Calculations on InSiTe3 (P-31m) with HSE06 yield a theoretical band gap of the monolayer of 1.47 eV.

Calculations on the point defect Va_Sb in rhombohedral Sb2Te2S (R-3m) (in the growth environment that most promotes this defect) with r2SCAN+rVV10 with HSE06 band edges yield an E_form (E_F at midgap) of 0.11 eV.